DFT results

## La₂AgSn₂, film, in (100) orientation,, thickness t ≈ 8 Å (ordered-cell indices)
hybrid DFT (HSE06) results
DOS near EF (about ±0.2 eV): 0.594 states/eV per atom